crystal  space group  case  method  remark  density of electronic states g(E) within roughly 0.4 eV on either side of the Fermi level [states/eV per atom]  near-EF spin polarization [%]  total magnetic moment per cell [Bohr magnetons]  largest single-site spin moment (m_max) [Bohr magnetons]
L12 FePt3  Pm-3m  Zr-for-Fe substitution (ZrFe), 1 out of 8  r2SCAN+rVV10  not the ground state  0.717  -28.43  34.73  3.640